The reaction Hf* + 4 F* + 2 CH3OH(g) → Hf vacancy + HfF2(OCH3)2(g) + 2 HF(g) at a top Hf atom (originally bonded to 6 F) on a-HfF4 (1.39 nm² surface cell) was studied in RPBE//r2SCAN+rVV10 (remark: r2SCAN+rVV10 missed its lab check on which materials etch; one site of one small amorphous model), where its overall reaction energy per atom removed equals 1.62 eV.